Relaxed structures from a DFT study of an In vacancy near the interface of pseudomorphic In0.5Ga0.5As on InP(001)

They can include metastable forms and reference structures, such as a clean host or a free molecule. Learned potentials proposed many of the starting structures, and made any amorphous part.

A periodic cell (As56Ga24In71P40, charge -2, net moment 1 μB), relaxed in r2SCAN:
191
Lattice="11.8138 0 0 0 11.8138 0 0 0 35.5036" pbc="T T T"
As 4.374 1.56 0.776
As 10.282 1.558 0.779
As 1.532 4.33 0.777
As 7.439 4.33 0.777
As 4.375 7.466 0.778
As 10.281 7.467 0.776
As 1.532 10.237 0.778
As 7.439 10.237 0.778
In 5.907 5.897 2.234
In 11.813 5.897 2.231
In 0 11.802 2.236
In 5.905 11.804 2.232
Ga 2.953 2.942 2.262
Ga 8.86 2.944 2.262
Ga 2.954 8.85 2.263
Ga 8.861 8.851 2.262
As 7.51 1.45 3.706
As 1.603 1.452 3.71
As 4.306 4.43 3.707
As 10.213 4.434 3.706
As 1.603 7.356 3.706
As 7.512 7.358 3.708
As 4.305 10.34 3.707
As 10.214 10.336 3.711
In 0.001 2.945 5.182
In 5.907 2.937 5.181
Ga 2.952 5.889 5.198
Ga 8.865 5.895 5.201
In 0.002 8.841 5.186
In 5.911 8.851 5.178
Ga 2.952 11.797 5.202
Ga 8.863 11.802 5.199
As 4.319 1.458 6.649
As 10.227 1.462 6.646
As 7.499 4.418 6.647
As 4.319 7.365 6.637
As 7.504 10.325 6.647
As 1.588 4.422 6.654
As 10.233 7.355 6.658
As 1.584 10.327 6.651
Ga 2.941 2.927 8.127
Ga 8.866 2.942 8.127
In 5.906 5.893 8.137
Ga 2.954 8.838 8.117
Ga 8.879 8.852 8.127
In 5.911 11.795 8.147
In 0.003 5.883 8.177
In 11.807 11.803 8.157
As 1.607 1.454 9.599
As 7.51 1.477 9.589
As 4.308 4.404 9.574
As 10.233 4.37 9.623
As 1.588 7.4 9.598
As 7.514 7.372 9.574
As 4.306 10.307 9.571
As 10.229 10.302 9.603
Ga 2.938 5.887 11.043
In 5.896 2.933 11.077
Ga 8.887 5.909 11.061
In 5.902 8.841 11.052
Ga 2.902 11.714 11.102
Ga 8.875 11.8 11.076
In 11.81 2.853 11.15
In 0.093 8.945 11.157
As 4.282 1.457 12.492
As 1.588 4.422 12.518
As 7.505 4.432 12.501
As 4.298 7.365 12.492
As 10.227 7.411 12.498
As 7.476 10.337 12.498
As 10.253 1.335 12.629
As 1.434 10.564 12.687
Ga 2.884 8.944 13.852
In 5.884 0.008 13.977
Ga 2.867 2.864 14.015
Ga 8.869 2.917 13.959
In 5.899 5.912 13.997
In 11.797 5.915 13.978
Ga 8.925 8.956 13.995
As 10.371 10.6 15.125
As 1.376 1.278 15.151
As 7.476 1.511 15.434
As 4.269 4.405 15.398
As 10.217 4.39 15.428
As 7.518 7.439 15.394
As 1.584 7.459 15.385
As 4.276 10.314 15.403
Ga 2.857 0.089 16.715
In 11.741 9.02 16.734
Ga 8.917 11.756 16.735
In 0.087 2.851 16.783
Ga 2.92 5.932 16.813
Ga 8.864 5.929 16.82
In 5.875 2.977 16.905
In 5.896 8.879 16.882
As 10.291 7.363 18.246
As 4.321 1.379 18.288
As 10.262 1.391 18.271
As 1.509 4.52 18.276
As 7.444 4.55 18.314
As 4.349 7.299 18.307
As 1.527 10.462 18.268
As 7.453 10.458 18.29
In 2.936 2.972 19.837
In 8.868 2.954 19.832
In 11.798 5.94 19.849
In 2.922 8.889 19.827
In 8.851 8.874 19.834
In 5.891 0.017 19.873
In 11.797 0.015 19.868
In 5.893 5.923 19.904
P 10.337 4.437 21.345
P 1.454 1.511 21.358
P 7.366 1.512 21.356
P 4.422 4.418 21.368
P 1.456 7.417 21.353
P 7.37 7.423 21.366
P 4.422 10.33 21.354
P 10.334 10.328 21.36
In 2.94 0.015 22.805
In 8.849 0.011 22.805
In 11.802 2.975 22.839
In 2.938 5.922 22.808
In 8.852 5.917 22.808
In 5.892 8.878 22.848
In 11.801 8.871 22.846
In 5.899 2.962 22.851
P 4.415 1.477 24.324
P 10.322 1.484 24.317
P 1.472 4.449 24.324
P 7.382 4.447 24.323
P 4.414 7.387 24.322
P 10.323 7.385 24.325
P 1.473 10.354 24.321
P 7.38 10.356 24.324
In 5.897 0.009 25.796
In 11.803 0.012 25.789
In 2.943 2.962 25.794
In 8.852 2.961 25.794
In 5.897 5.916 25.793
In 11.804 5.916 25.797
In 2.943 8.87 25.794
In 8.85 8.869 25.794
P 1.467 1.482 27.284
P 7.375 1.483 27.285
P 4.425 4.436 27.284
P 10.331 4.436 27.286
P 1.468 7.39 27.285
P 7.375 7.389 27.285
P 4.424 10.343 27.286
P 10.332 10.345 27.282
In 2.945 0.005 28.762
In 8.853 0.004 28.762
In 5.899 2.958 28.761
In 11.806 2.957 28.761
In 2.946 5.911 28.762
In 8.852 5.911 28.762
In 5.899 8.864 28.762
In 11.806 8.866 28.76
P 4.419 1.486 30.246
P 10.326 1.486 30.246
P 1.477 4.423 30.246
P 7.384 4.424 30.247
P 4.42 7.392 30.247
P 10.327 7.393 30.246
P 1.477 10.331 30.246
P 7.385 10.33 30.246
In 5.901 0 31.708
In 11.808 0 31.709
In 2.948 2.953 31.749
In 8.855 2.953 31.748
In 5.901 5.907 31.709
In 11.808 5.907 31.708
In 2.948 8.86 31.748
In 8.855 8.86 31.748
P 1.467 1.45 33.21
P 7.375 1.45 33.21
P 4.433 4.45 33.21
P 10.341 4.449 33.21
P 1.468 7.357 33.21
P 7.375 7.357 33.209
P 4.433 10.356 33.209
P 10.34 10.357 33.21
In 5.904 2.949 34.674
In 11.81 2.948 34.675
In 2.95 5.902 34.726
In 8.857 5.902 34.725
In 5.904 8.855 34.674
In 11.811 8.856 34.674
In 2.95 11.808 34.725
In 8.857 11.809 34.726

A periodic cell (As56Ga24In71P40, charge -2, net moment 1 μB), relaxed in r2SCAN:
191
Lattice="11.8138 0 0 0 11.8138 0 0 0 35.5036" pbc="T T T"
As 4.369 1.588 0.783
As 10.275 1.588 0.784
As 1.526 4.358 0.782
As 7.433 4.359 0.784
As 4.369 7.495 0.783
As 10.275 7.496 0.783
As 1.526 10.267 0.785
As 7.434 10.266 0.782
In 5.902 0.021 2.237
In 11.807 0.023 2.242
In 5.901 5.928 2.24
In 11.809 5.928 2.237
Ga 2.946 2.974 2.268
Ga 8.854 2.976 2.269
Ga 2.948 8.882 2.268
Ga 8.855 8.884 2.268
As 1.593 1.49 3.717
As 7.502 1.485 3.713
As 4.295 4.468 3.714
As 10.204 4.47 3.713
As 1.595 7.392 3.712
As 7.501 7.395 3.713
As 4.298 10.376 3.712
As 10.204 10.374 3.716
Ga 2.944 0.023 5.205
Ga 8.855 0.028 5.208
In 5.896 2.974 5.184
In 11.805 2.984 5.192
Ga 2.943 5.931 5.207
Ga 8.855 5.936 5.204
In 5.901 8.889 5.187
In 11.806 8.881 5.189
As 7.488 4.46 6.643
As 4.303 1.5 6.653
As 10.223 1.498 6.657
As 1.574 4.471 6.664
As 4.308 7.408 6.653
As 10.219 7.404 6.66
As 1.58 10.363 6.652
As 7.488 10.368 6.655
Ga 2.928 2.973 8.132
Ga 8.853 2.987 8.122
In 5.901 5.932 8.143
Ga 2.941 8.884 8.133
Ga 8.866 8.899 8.134
In 0 0.022 8.163
In 5.895 0.03 8.153
In 11.804 5.943 8.183
As 1.578 1.522 9.609
As 7.501 1.518 9.576
As 10.22 4.425 9.603
As 4.293 4.453 9.579
As 7.5 7.422 9.58
As 1.574 7.456 9.629
As 4.297 10.348 9.596
As 10.201 10.372 9.606
Ga 8.869 5.938 11.048
Ga 2.931 0.024 11.084
Ga 8.905 0.112 11.108
In 5.904 2.984 11.057
Ga 2.921 5.917 11.065
In 5.912 8.893 11.083
In 11.716 2.881 11.162
In 11.812 8.974 11.157
As 4.331 1.488 12.504
As 1.581 4.415 12.503
As 7.509 4.46 12.497
As 4.302 7.393 12.506
As 10.22 7.402 12.523
As 7.525 10.368 12.498
As 1.552 10.492 12.639
As 10.372 1.263 12.692
Ga 8.924 2.882 13.857
In 5.924 0.003 13.983
Ga 2.883 2.871 14
In 0.01 5.91 13.983
In 5.908 5.913 14.002
Ga 2.938 8.908 13.963
Ga 8.94 8.959 14.02
As 1.438 1.226 15.13
As 10.43 10.545 15.158
As 7.532 1.511 15.409
As 4.29 4.386 15.4
As 10.224 4.366 15.39
As 1.591 7.434 15.433
As 7.538 7.42 15.404
As 4.332 10.313 15.439
Ga 2.891 0.068 16.74
In 0.067 2.805 16.739
Ga 8.951 11.737 16.721
Ga 2.944 5.896 16.827
Ga 8.887 5.893 16.818
In 11.722 8.974 16.788
In 5.912 2.945 16.888
In 5.933 8.848 16.911
As 4.354 1.367 18.295
As 10.281 1.363 18.273
As 1.517 4.462 18.252
As 7.459 4.526 18.313
As 4.365 7.275 18.32
As 10.299 7.306 18.281
As 1.547 10.434 18.277
As 7.487 10.446 18.294
In 8.886 2.936 19.833
In 2.957 2.951 19.839
In 2.94 8.871 19.838
In 8.871 8.854 19.843
In 0.009 5.885 19.855
In 5.915 5.902 19.91
In 0.011 11.81 19.873
In 5.916 11.808 19.878
P 1.474 1.497 21.365
P 7.386 1.495 21.36
P 4.438 4.402 21.372
P 10.352 4.408 21.359
P 1.471 7.388 21.351
P 7.386 7.407 21.374
P 4.442 10.313 21.362
P 10.355 10.314 21.364
In 2.959 0 22.811
In 2.956 5.907 22.814
In 8.87 5.903 22.814
In 0.006 8.85 22.845
In 8.868 11.81 22.81
In 5.916 2.947 22.853
In 0.007 2.953 22.852
In 5.91 8.863 22.856
P 4.429 1.469 24.33
P 10.335 1.471 24.327
P 1.486 4.44 24.331
P 7.394 4.438 24.328
P 4.426 7.378 24.329
P 10.336 7.376 24.33
P 1.486 10.341 24.322
P 7.394 10.348 24.33
In 0.004 0 25.795
In 5.911 0.003 25.802
In 2.958 2.956 25.8
In 8.865 2.955 25.8
In 0.004 5.909 25.803
In 5.911 5.909 25.799
In 2.956 8.864 25.8
In 8.865 8.863 25.799
P 1.476 1.48 27.288
P 7.384 1.482 27.292
P 4.433 4.436 27.291
P 10.339 4.435 27.291
P 1.477 7.389 27.292
P 7.383 7.388 27.29
P 4.433 10.342 27.291
P 10.341 10.343 27.29
In 2.955 0.007 28.767
In 8.863 0.006 28.768
In 0.002 2.959 28.766
In 5.909 2.961 28.767
In 2.955 5.914 28.768
In 8.862 5.914 28.768
In 0.002 8.868 28.767
In 5.909 8.867 28.767
P 4.423 1.495 30.252
P 10.331 1.494 30.252
P 1.481 4.432 30.252
P 7.388 4.433 30.252
P 4.424 7.401 30.253
P 10.33 7.401 30.252
P 1.481 10.339 30.252
P 7.388 10.339 30.252
In 0 0.012 31.715
In 5.906 0.011 31.714
In -0.001 5.918 31.714
In 5.907 5.918 31.715
In 2.953 2.965 31.754
In 8.86 2.965 31.754
In 2.953 8.872 31.754
In 8.86 8.872 31.755
P 1.467 1.468 33.216
P 7.374 1.469 33.215
P 4.433 4.468 33.215
P 10.34 4.468 33.216
P 1.467 7.376 33.216
P 7.374 7.375 33.216
P 4.433 10.375 33.216
P 10.34 10.375 33.216
In 2.951 0.016 34.732
In 8.858 0.017 34.731
In 5.904 2.97 34.68
In 11.81 2.969 34.68
In 2.951 5.923 34.731
In 8.858 5.924 34.732
In 5.904 8.876 34.68
In 11.811 8.877 34.681

A periodic cell (As56Ga24In71P40, charge -1), relaxed in r2SCAN:
191
Lattice="11.8138 0 0 0 11.8138 0 0 0 35.5036" pbc="T T T"
As 4.374 1.569 0.776
As 10.281 1.568 0.778
As 1.532 4.337 0.776
As 7.439 4.337 0.776
As 4.374 7.476 0.776
As 10.281 7.477 0.776
As 1.532 10.245 0.778
As 7.439 10.244 0.776
In 0 0 2.23
In 5.906 0 2.224
In 0 5.907 2.224
In 5.907 5.907 2.225
Ga 2.952 2.952 2.258
Ga 8.86 2.953 2.258
Ga 2.953 8.86 2.258
Ga 8.861 8.861 2.258
As 1.601 1.463 3.709
As 7.509 1.458 3.704
As 4.304 4.445 3.705
As 10.212 4.446 3.704
As 1.601 7.367 3.704
As 7.509 7.368 3.705
As 10.212 10.35 3.709
As 4.304 10.354 3.704
Ga 8.861 0 5.195
In 5.906 2.949 5.168
In 0 2.959 5.174
Ga 2.951 5.905 5.192
Ga 8.863 5.907 5.192
In 0 8.854 5.174
In 5.908 8.863 5.167
Ga 2.952 11.812 5.196
As 4.317 1.477 6.646
As 10.228 1.476 6.644
As 7.495 4.43 6.639
As 4.318 7.382 6.639
As 1.585 10.337 6.645
As 7.497 10.335 6.645
As 1.585 4.439 6.652
As 10.229 7.372 6.653
In -0.001 -0.001 8.144
Ga 2.943 2.949 8.118
Ga 8.863 2.956 8.115
In 5.906 5.906 8.125
Ga 2.95 8.856 8.114
Ga 8.871 8.863 8.118
In 5.907 11.812 8.136
In 0 5.905 8.166
As 1.598 1.483 9.588
As 7.507 1.49 9.579
As 4.306 4.428 9.573
As 10.226 4.394 9.608
As 1.587 7.416 9.606
As 7.508 7.383 9.573
As 4.307 10.321 9.577
As 10.215 10.328 9.589
Ga 8.891 0.03 11.081
In 11.774 2.859 11.141
In 5.904 2.953 11.059
Ga 2.931 5.897 11.055
Ga 8.883 5.916 11.056
In 5.908 8.859 11.058
In 0.043 8.951 11.138
Ga 2.921 11.779 11.08
As 4.311 1.471 12.491
As 1.586 4.409 12.505
As 7.512 4.431 12.499
As 4.301 7.381 12.498
As 10.226 7.406 12.504
As 7.499 10.343 12.491
As 10.311 1.296 12.644
As 1.499 10.517 12.641
Ga 8.898 2.888 13.938
Ga 2.913 8.928 13.933
In 5.905 0.001 13.972
Ga 2.875 2.858 14.007
In 5.907 5.907 14.003
In 11.812 5.907 13.968
Ga 8.936 8.958 14.006
As 1.397 1.233 15.117
As 10.412 10.587 15.114
As 7.504 1.495 15.425
As 4.279 4.392 15.393
As 10.229 4.377 15.405
As 1.583 7.44 15.402
As 7.533 7.425 15.392
As 4.306 10.321 15.424
Ga 2.869 0.092 16.741
Ga 8.942 11.724 16.742
In 0.078 2.818 16.767
Ga 2.933 5.907 16.832
Ga 8.879 5.91 16.832
In 11.737 9.001 16.763
In 5.895 2.961 16.902
In 5.917 8.857 16.9
As 4.341 1.376 18.293
As 10.275 1.371 18.269
As 1.511 4.481 18.259
As 7.453 4.534 18.31
As 4.359 7.285 18.309
As 10.302 7.339 18.256
As 1.536 10.447 18.269
As 7.47 10.441 18.294
In 8.88 2.942 19.844
In 2.932 8.875 19.844
In 5.906 0.002 19.883
In 11.812 0.002 19.884
In 2.947 2.96 19.852
In -0.001 5.91 19.859
In 5.906 5.909 19.918
In 8.865 8.857 19.852
P 10.347 4.421 21.349
P 1.465 1.501 21.363
P 7.379 1.499 21.355
P 4.432 4.407 21.37
P 1.465 7.397 21.35
P 7.38 7.41 21.37
P 4.433 10.319 21.355
P 10.347 10.316 21.363
In 2.952 0.004 22.816
In 8.86 -0.001 22.816
In 2.949 5.911 22.821
In 8.863 5.906 22.821
In -0.001 2.961 22.853
In 5.911 2.95 22.858
In -0.001 8.856 22.853
In 5.902 8.867 22.858
P 4.425 1.469 24.325
P 10.33 1.474 24.32
P 1.48 4.44 24.327
P 7.39 4.438 24.325
P 4.423 7.379 24.325
P 10.332 7.376 24.327
P 1.482 10.343 24.321
P 7.388 10.347 24.325
In -0.001 0.002 25.795
In 5.906 0.001 25.804
In 2.953 2.955 25.801
In 8.861 2.953 25.802
In -0.001 5.908 25.805
In 5.906 5.908 25.801
In 2.952 8.863 25.802
In 8.859 8.862 25.801
P 1.474 1.476 27.284
P 7.382 1.478 27.287
P 4.431 4.432 27.286
P 10.338 4.431 27.288
P 1.475 7.385 27.288
P 7.382 7.384 27.286
P 4.431 10.338 27.287
P 10.338 10.34 27.284
In 2.952 0.001 28.766
In 8.861 0 28.766
In 0 2.953 28.764
In 5.906 2.955 28.765
In 2.953 5.908 28.766
In 8.86 5.908 28.766
In 5.907 8.861 28.765
In 11.813 8.863 28.764
P 4.424 1.485 30.247
P 10.332 1.485 30.247
P 1.482 4.423 30.247
P 7.389 4.423 30.247
P 4.425 7.392 30.247
P 10.331 7.393 30.247
P 1.482 10.33 30.247
P 7.389 10.33 30.247
In 0 0 31.709
In 5.907 0 31.709
In 2.953 2.954 31.749
In 8.86 2.954 31.749
In 0 5.907 31.709
In 5.907 5.907 31.709
In 2.953 8.861 31.749
In 8.86 8.861 31.749
P 1.47 1.454 33.211
P 7.377 1.454 33.21
P 4.436 4.454 33.21
P 10.343 4.453 33.21
P 1.47 7.361 33.21
P 7.377 7.361 33.21
P 4.436 10.361 33.21
P 10.343 10.361 33.211
In 2.953 0 34.723
In 8.86 0 34.724
In -0.001 2.953 34.672
In 5.907 2.953 34.671
In 2.953 5.907 34.723
In 8.86 5.907 34.723
In 0 8.861 34.672
In 5.907 8.86 34.671

A periodic cell (As56Ga24In71P40, charge -1), relaxed in r2SCAN:
191
Lattice="11.8138 0 0 0 11.8138 0 0 0 35.5036" pbc="T T T"
As 4.395 1.559 0.777
As 10.306 1.554 0.781
As 1.555 4.326 0.778
As 7.46 4.326 0.78
As 4.396 7.465 0.78
As 10.302 7.462 0.775
As 1.552 10.236 0.78
As 7.462 10.23 0.779
In 0.025 5.897 2.223
In 5.933 5.896 2.229
In 0.028 11.803 2.237
In 5.933 11.804 2.221
Ga 2.982 2.943 2.259
Ga 8.888 2.938 2.257
Ga 8.887 8.841 2.258
Ga 2.978 8.851 2.257
As 1.643 1.447 3.717
As 7.544 1.438 3.707
As 4.34 4.428 3.714
As 10.246 4.427 3.707
As 7.544 7.346 3.716
As 1.633 7.353 3.706
As 4.34 10.338 3.706
As 10.248 10.322 3.712
In 0.041 2.944 5.173
In 5.951 2.934 5.172
Ga 2.99 5.896 5.191
Ga 8.9 5.878 5.2
In 0.041 8.836 5.185
In 5.943 8.847 5.17
Ga 3.003 11.799 5.201
Ga 8.893 11.779 5.189
As 10.277 1.432 6.627
As 4.362 7.364 6.646
As 4.387 1.446 6.665
As 1.631 4.426 6.653
As 7.546 4.394 6.66
As 10.27 7.345 6.661
As 1.646 10.316 6.652
As 7.532 10.312 6.66
Ga 3.017 2.947 8.095
Ga 8.92 2.887 8.104
In 5.957 5.891 8.127
Ga 3.019 8.848 8.126
Ga 8.896 8.819 8.118
In 0.049 11.784 8.129
In 0.049 5.885 8.171
In 5.968 11.784 8.185
As 7.607 1.435 9.64
As 1.663 1.47 9.553
As 10.276 4.327 9.58
As 4.371 4.402 9.58
As 1.647 7.409 9.603
As 7.549 7.353 9.6
As 4.38 10.284 9.644
As 10.268 10.291 9.572
Ga 3.019 0.024 11.037
Ga 8.916 5.82 11.018
Ga 3.021 5.912 11.033
In 0.104 2.915 11.082
In 5.976 2.929 11.062
In 0.011 8.84 11.104
Ga 8.948 11.713 11.12
In 6.03 8.848 11.158
As 4.416 1.419 12.52
As 7.574 4.373 12.534
As 1.657 4.453 12.497
As 10.277 7.246 12.459
As 4.34 7.376 12.525
As 1.586 10.437 12.542
As 10.42 1.347 12.609
As 7.681 10.26 12.654
Ga 3.007 2.937 13.884
Ga 8.935 2.886 14.039
In 0.099 5.931 14.032
In 5.919 5.855 14.004
Ga 2.912 8.809 14.024
In 6.011 11.759 14.043
Ga 9.197 8.759 14.111
As 0.049 11.685 14.079
As 1.552 1.455 15.284
As 4.273 4.379 15.432
As 10.224 4.446 15.429
As 7.504 7.396 15.393
As 4.306 10.306 15.418
As 7.636 1.394 15.514
As 1.396 7.625 15.534
In 10.739 9.587 16.278
Ga 2.856 6.013 16.774
Ga 2.832 11.718 16.845
In 5.921 2.9 16.898
In 11.766 2.926 16.883
Ga 8.826 5.95 16.883
In 5.922 8.859 16.909
Ga 9.091 11.69 16.991
As 10.284 7.492 18.123
As 1.229 10.304 18.058
As 4.269 1.373 18.264
As 1.508 4.55 18.257
As 7.394 4.543 18.322
As 4.31 7.316 18.297
As 10.258 1.472 18.439
As 7.399 10.472 18.361
In 2.791 8.931 19.723
In 2.909 2.985 19.843
In 11.75 6.029 19.77
In 8.822 8.841 19.844
In 5.81 0.021 19.912
In 8.807 3.036 19.928
In 5.842 5.937 19.907
In 0.045 11.796 19.863
P 10.327 4.528 21.339
P 1.419 7.44 21.317
P 4.315 10.32 21.319
P 10.312 10.339 21.336
P 1.443 1.522 21.359
P 7.314 1.518 21.365
P 4.39 4.425 21.366
P 7.324 7.423 21.37
In 2.911 0.026 22.822
In 8.828 0.013 22.792
In 11.772 3.007 22.814
In 2.896 5.944 22.79
In 8.822 5.954 22.833
In 5.83 8.894 22.82
In 11.768 8.887 22.832
In 5.864 2.975 22.869
P 4.389 1.485 24.332
P 10.298 1.504 24.29
P 1.446 4.463 24.31
P 7.359 4.46 24.324
P 4.379 7.397 24.309
P 10.303 7.412 24.331
P 1.442 10.36 24.318
P 7.34 10.362 24.296
In 5.883 0.016 25.794
In 11.777 0.031 25.777
In 2.917 2.979 25.791
In 8.835 2.971 25.789
In 5.872 5.934 25.788
In 11.784 5.929 25.794
In 2.919 8.882 25.792
In 8.819 8.892 25.787
P 1.449 1.491 27.276
P 7.365 1.489 27.28
P 4.408 4.447 27.278
P 10.318 4.443 27.28
P 1.453 7.397 27.283
P 7.357 7.4 27.278
P 4.411 10.349 27.28
P 10.311 10.361 27.273
In 2.935 0.015 28.753
In 8.843 0.016 28.762
In 5.89 2.968 28.753
In 11.796 2.968 28.758
In 2.936 5.922 28.76
In 8.841 5.922 28.754
In 5.888 8.874 28.759
In 11.791 8.88 28.75
P 4.417 1.491 30.241
P 10.324 1.492 30.246
P 1.474 4.428 30.245
P 7.381 4.428 30.242
P 4.416 7.397 30.246
P 10.322 7.399 30.24
P 1.472 10.336 30.24
P 7.381 10.335 30.245
In 5.902 0.007 31.704
In 11.811 0.006 31.704
In 2.951 2.96 31.743
In 8.856 2.96 31.744
In 5.903 5.913 31.703
In 11.809 5.915 31.702
In 2.948 8.868 31.742
In 8.856 8.866 31.744
P 1.477 1.452 33.209
P 7.383 1.451 33.211
P 4.442 4.452 33.209
P 10.349 4.451 33.209
P 1.475 7.36 33.21
P 7.383 7.358 33.209
P 4.441 10.358 33.209
P 10.349 10.358 33.209
In 2.962 -0.001 34.72
In 0.011 2.952 34.669
In 5.917 2.953 34.669
In 2.963 5.906 34.72
In 8.869 5.903 34.719
In 0.01 8.861 34.67
In 5.917 8.859 34.669
In 8.871 11.81 34.722

A periodic cell (As56Ga24In71P40, net moment 1 μB), relaxed in r2SCAN:
191
Lattice="11.8138 0 0 0 11.8138 0 0 0 35.5036" pbc="T T T"
As 4.373 1.572 0.78
As 10.281 1.568 0.784
As 1.533 4.337 0.779
As 7.438 4.339 0.781
As 4.374 7.477 0.781
As 10.28 7.478 0.779
As 1.531 10.247 0.784
As 7.439 10.244 0.78
In 0 0.001 2.234
In 5.907 0.001 2.221
In 0 5.908 2.22
In 5.906 5.908 2.227
Ga 2.953 2.954 2.259
Ga 8.86 2.955 2.258
Ga 2.953 8.862 2.258
Ga 8.86 8.862 2.26
As 1.603 1.467 3.717
As 7.509 1.458 3.708
As 4.304 4.448 3.714
As 10.213 4.45 3.707
As 1.601 7.366 3.707
As 7.509 7.367 3.714
As 10.211 10.349 3.717
As 4.305 10.358 3.708
Ga 2.954 0 5.196
Ga 8.86 0.003 5.196
In 5.907 2.95 5.167
In 0 2.965 5.173
Ga 2.949 5.909 5.195
Ga 8.865 5.907 5.195
In 0 8.851 5.173
In 5.907 8.866 5.167
As 10.231 1.478 6.645
As 7.501 4.425 6.646
As 4.314 7.391 6.646
As 1.583 10.338 6.645
As 4.319 1.48 6.654
As 1.584 4.446 6.664
As 10.231 7.37 6.664
As 7.496 10.335 6.654
In 0 0.001 8.137
In 5.908 0.001 8.142
Ga 2.945 2.955 8.117
Ga 8.871 2.95 8.116
In 5.907 5.908 8.114
Ga 2.943 8.865 8.116
Ga 8.87 8.861 8.117
In 0 5.907 8.182
As 1.598 1.481 9.59
As 7.519 1.486 9.587
As 4.306 4.436 9.57
As 10.231 4.38 9.625
As 1.583 7.435 9.625
As 7.509 7.379 9.57
As 4.296 10.329 9.587
As 10.217 10.336 9.59
In 5.913 2.964 11.042
Ga 2.935 5.903 11.049
Ga 8.879 5.912 11.05
In 5.902 8.85 11.043
Ga 2.938 0.001 11.083
Ga 8.878 0.002 11.086
In 11.796 2.856 11.153
In 0.016 8.959 11.152
As 4.332 1.485 12.489
As 1.594 4.418 12.506
As 7.507 4.438 12.494
As 4.306 7.377 12.494
As 10.22 7.397 12.506
As 7.482 10.331 12.489
As 1.54 10.502 12.649
As 10.276 1.312 12.653
Ga 8.873 2.91 13.941
Ga 2.941 8.904 13.943
In 5.906 0 13.974
Ga 2.904 2.88 13.992
In 0 5.907 13.971
In 5.906 5.907 13.999
Ga 8.908 8.935 13.991
As 1.445 1.246 15.098
As 10.368 10.568 15.097
As 7.489 1.508 15.422
As 4.285 4.399 15.398
As 10.224 4.381 15.399
As 1.589 7.434 15.398
As 7.527 7.416 15.398
As 4.323 10.307 15.423
Ga 2.887 0.062 16.735
In 0.056 2.806 16.75
In 11.758 9.009 16.75
Ga 8.926 11.754 16.733
Ga 2.931 5.904 16.835
Ga 8.881 5.91 16.835
In 5.891 2.966 16.913
In 5.922 8.848 16.913
As 1.508 4.463 18.239
As 10.304 7.351 18.238
As 4.335 1.374 18.283
As 10.276 1.364 18.263
As 7.455 4.537 18.311
As 4.356 7.278 18.311
As 7.478 10.441 18.282
As 1.537 10.452 18.264
In 8.88 2.943 19.847
In -0.001 5.908 19.846
In 2.932 8.87 19.847
In 5.907 -0.001 19.879
In 11.812 0 19.892
In 2.942 2.955 19.855
In 5.905 5.907 19.926
In 8.869 8.858 19.855
P 7.378 1.496 21.346
P 10.349 4.423 21.338
P 1.463 7.391 21.339
P 4.433 10.318 21.346
P 1.463 1.499 21.361
P 4.429 4.402 21.364
P 7.382 7.411 21.363
P 10.348 10.315 21.361
In 2.953 0.001 22.819
In 2.948 5.908 22.822
In 8.864 5.905 22.822
In 8.858 11.812 22.819
In 5.91 2.947 22.859
In 11.811 2.964 22.855
In 0 8.85 22.855
In 5.902 8.867 22.859
P 4.425 1.467 24.322
P 10.329 1.475 24.315
P 1.48 4.439 24.323
P 7.389 4.436 24.318
P 4.422 7.378 24.318
P 10.332 7.374 24.323
P 1.482 10.339 24.315
P 7.387 10.346 24.322
In -0.001 0 25.795
In 5.906 0 25.806
In 2.953 2.953 25.802
In 8.859 2.953 25.804
In -0.001 5.907 25.808
In 5.906 5.907 25.8
In 2.952 8.861 25.804
In 8.858 8.86 25.802
P 1.474 1.475 27.28
P 7.381 1.477 27.285
P 4.431 4.431 27.283
P 10.337 4.43 27.286
P 1.475 7.384 27.286
P 7.381 7.383 27.283
P 4.43 10.337 27.285
P 10.338 10.339 27.28
In 2.951 0 28.766
In 8.86 0 28.766
In 0 2.952 28.765
In 5.906 2.954 28.766
In 2.953 5.907 28.767
In 8.859 5.907 28.767
In 5.906 8.86 28.766
In 11.812 8.862 28.765
P 4.423 1.485 30.247
P 10.331 1.485 30.247
P 1.481 4.422 30.247
P 7.388 4.423 30.248
P 4.424 7.392 30.248
P 10.331 7.392 30.247
P 1.481 10.33 30.247
P 7.389 10.33 30.247
In -0.001 0 31.709
In 5.906 0 31.709
In 2.952 2.954 31.75
In 8.86 2.954 31.75
In -0.001 5.907 31.709
In 5.906 5.907 31.709
In 2.952 8.861 31.75
In 8.86 8.861 31.75
P 1.469 1.454 33.212
P 7.377 1.454 33.213
P 4.435 4.454 33.212
P 10.343 4.453 33.213
P 1.469 7.362 33.213
P 7.377 7.361 33.212
P 4.435 10.361 33.213
P 10.343 10.361 33.212
In 2.952 0.001 34.724
In 8.86 0.001 34.724
In -0.001 2.952 34.672
In 5.906 2.955 34.671
In 2.953 5.908 34.723
In 8.859 5.908 34.723
In 0 8.863 34.672
In 5.906 8.86 34.671
